Computed values

interstitial H in a-InGaZnO4 cooled at a rate of 3 K ps⁻¹, structure 5, 168 atoms per cell by DD-PBE0 + transition-state theory with r2SCAN prefactors (remark: a learned potential made the glass; the activation energy is too high, to judge by measurements) => activation energy of the defect's diffusivity (charge +1, 100 to 400 °C) 1.02 eV, log10 of the diffusivity's Arrhenius prefactor in cm²/s (charge +1, 100 to 400 °C) -1.7